First-principles data

- L12 PtNi3: HSE06 average volume per atom 12.7 Å^3/atom
- AlBNP [P3m1], at 15 GPa: r2SCAN average volume per atom 10.6 Å^3/atom